{"compound": "SrCuO2", "space_group": "Cmcm", "method": "r²SCAN", "Young's modulus [GPa]": 125}
{"compound": "Co2B6O9F3(NO3)", "space_group": "P3", "method": "r²SCAN+U+rVV10", "Young's modulus [GPa]": 89}
{"compound": "ZnCoO2", "space_group": "P3m1", "method": "r²SCAN+U", "Young's modulus [GPa]": 105}
{"compound": "tetragonal ZrOS", "space_group": "P4/nmm", "method": "r²SCAN", "Young's modulus [GPa]": 239}
{"compound": "Mg4NiMn3O8", "space_group": "C222", "method": "r²SCAN+U", "Young's modulus [GPa]": 250}